Cr1 O4 Ta1 [#10], temperature: 300 by Boltzmann equation in PET-OMat, on a structure that the potential relaxed and DFT didn't (remark: without scattering by spins) -> BTE-calculated LTC along the b axis at 300 K using a machine-learning force field (MLFF) 33.01 W/m-K, lattice thermal conductivity κ$_L$ in the c direction at 300 K from the phonon BTE with a machine learning interatomic potential 8.77 W/m-K
Ca1 Cu1 O6 Pt2 [#65], temperature: 300 by Boltzmann equation in PET-OMat, on a structure that the potential relaxed and DFT didn't (remark: without scattering by spins) -> BTE-calculated LTC along the b axis at 300 K using a machine-learning force field (MLFF) 16.39 W/m-K, lattice thermal conductivity κ$_L$ in the c direction at 300 K from the phonon BTE with a machine learning interatomic potential 41.76 W/m-K
FeAuO2 [R-3m], temperature: 300 by Boltzmann equation in PET-OMat, on a structure that the potential relaxed and DFT didn't (remark: without scattering by spins) -> BTE-calculated LTC along the b axis at 300 K using a machine-learning force field (MLFF) 16.83 W/m-K, lattice thermal conductivity κ$_L$ in the c direction at 300 K from the phonon BTE with a machine learning interatomic potential 34.46 W/m-K
Cs4 Se4 V1 [#218], temperature: 300 by Boltzmann equation in PET-OMat, on a structure that the potential relaxed and DFT didn't (remark: without scattering by spins) -> BTE-calculated LTC along the b axis at 300 K using a machine-learning force field (MLFF) 0.32 W/m-K, lattice thermal conductivity κ$_L$ in the c direction at 300 K from the phonon BTE with a machine learning interatomic potential 0.32 W/m-K
GdRu2Sb [Fm-3m], temperature: 300 by Boltzmann equation in PET-OMat, on a structure that the potential relaxed and DFT didn't (remark: without scattering by electrons or spins) -> BTE-calculated LTC along the b axis at 300 K using a machine-learning force field (MLFF) 8.01 W/m-K, lattice thermal conductivity κ$_L$ in the c direction at 300 K from the phonon BTE with a machine learning interatomic potential 8.01 W/m-K
F2 Ni2 O3 Se1 [#62], temperature: 300 by Boltzmann equation in PET-OMat, on a structure that the potential relaxed and DFT didn't (remark: without scattering by spins) -> BTE-calculated LTC along the b axis at 300 K using a machine-learning force field (MLFF) 5.93 W/m-K, lattice thermal conductivity κ$_L$ in the c direction at 300 K from the phonon BTE with a machine learning interatomic potential 4.72 W/m-K
Ru2NbIn [Fm-3m], temperature: 300 by Boltzmann equation in PET-MAD, on a structure that the potential relaxed and DFT didn't (remark: without scattering by electrons) -> BTE-calculated LTC along the b axis at 300 K using a machine-learning force field (MLFF) 18.58 W/m-K, lattice thermal conductivity κ$_L$ in the c direction at 300 K from the phonon BTE with a machine learning interatomic potential 18.58 W/m-K
Bi2 Nb3 Ni1 O13 Pb1 Tl1 [#1], temperature: 300 by Boltzmann equation in PET-OMat, on a structure that the potential relaxed and DFT didn't (remark: without scattering by spins) -> BTE-calculated LTC along the b axis at 300 K using a machine-learning force field (MLFF) 1.23 W/m-K, lattice thermal conductivity κ$_L$ in the c direction at 300 K from the phonon BTE with a machine learning interatomic potential 1.14 W/m-K
Al4 C4 Hf1 [#164], temperature: 300 by Boltzmann equation in PET-MAD, on a structure that the potential relaxed and DFT didn't (remark: without scattering by electrons) -> BTE-calculated LTC along the b axis at 300 K using a machine-learning force field (MLFF) 32.45 W/m-K, lattice thermal conductivity κ$_L$ in the c direction at 300 K from the phonon BTE with a machine learning interatomic potential 7.50 W/m-K
Al1 O5 Si1 Ti1 [#62], temperature: 300 by Boltzmann equation in PET-OMat, on a structure that the potential relaxed and DFT didn't (remark: without scattering by spins) -> BTE-calculated LTC along the b axis at 300 K using a machine-learning force field (MLFF) 6.73 W/m-K, lattice thermal conductivity κ$_L$ in the c direction at 300 K from the phonon BTE with a machine learning interatomic potential 8.72 W/m-K
Ni1 O1 [#225], temperature: 300, grain: 20 by Boltzmann equation in PET-OMat, on a structure that the potential relaxed and DFT didn't (remark: without scattering by spins) -> BTE-calculated LTC along the b axis at 300 K using a machine-learning force field (MLFF) 33.47 W/m-K, lattice thermal conductivity κ$_L$ in the c direction at 300 K from the phonon BTE with a machine learning interatomic potential 33.47 W/m-K, average lattice thermal conductivity at 300 K for a grain size of 20 nm (BTE, machine-learning potential) 8.60 W/m-K; vs expt.: thermal conductivity 45 W/(m K) (298 K)
Mn3 Rb2 Te4 [#72], temperature: 300 by Boltzmann equation in PET-OMat, on a structure that the potential relaxed and DFT didn't (remark: without scattering by spins) -> BTE-calculated LTC along the b axis at 300 K using a machine-learning force field (MLFF) 0.59 W/m-K, lattice thermal conductivity κ$_L$ in the c direction at 300 K from the phonon BTE with a machine learning interatomic potential 0.27 W/m-K
Ru2ZrSn [Fm-3m], temperature: 300 by Boltzmann equation in PET-MAD, on a structure that the potential relaxed and DFT didn't (remark: without scattering by electrons) -> BTE-calculated LTC along the b axis at 300 K using a machine-learning force field (MLFF) 31.13 W/m-K, lattice thermal conductivity κ$_L$ in the c direction at 300 K from the phonon BTE with a machine learning interatomic potential 31.13 W/m-K
CaFeN [P42/mmc], temperature: 300 by Boltzmann equation in PET-OMat, on a structure that the potential relaxed and DFT didn't (remark: without scattering by electrons or spins; metallic, and in good metals electrons carry most of the heat; the lattice part leaves out scattering by electrons, so may be too high) -> BTE-calculated LTC along the b axis at 300 K using a machine-learning force field (MLFF) 13.75 W/m-K, lattice thermal conductivity κ$_L$ in the c direction at 300 K from the phonon BTE with a machine learning interatomic potential 5.70 W/m-K
NiGeO3 [C2/c], temperature: 300 by Boltzmann equation in PET-OMat, on a structure that the potential relaxed and DFT didn't (remark: without scattering by spins) -> BTE-calculated LTC along the b axis at 300 K using a machine-learning force field (MLFF) 8.40 W/m-K, lattice thermal conductivity κ$_L$ in the c direction at 300 K from the phonon BTE with a machine learning interatomic potential 13.17 W/m-K
CsAlSn4Ge [I-4m2], temperature: 300 by Boltzmann equation in PET-MAD, on a structure that the potential relaxed and DFT didn't (remark: without scattering by electrons; metallic, and in good metals electrons carry most of the heat; the lattice part leaves out scattering by electrons, so may be too high) -> BTE-calculated LTC along the b axis at 300 K using a machine-learning force field (MLFF) 2.52 W/m-K, lattice thermal conductivity κ$_L$ in the c direction at 300 K from the phonon BTE with a machine learning interatomic potential 2.67 W/m-K